DFT results

[GGA-PBE] Ti2V2Mn2FeCo (space group P4mm) (remark: doubtful: it includes the strain energy of another functional's geometry): energy of mixing from TiVMnFe and TiVMnCo in the P4mm structure = 2.439 meV/atom